Simulation summary

| formula | space group | functional | remark | energy of mixing from InP and GaP in the F-43m structure [meV/atom] |
|---|---|---|---|---|
| In3GaP4 | P-43m | LDA | doubtful: it includes the strain energy of another functional's geometry | 16.59 |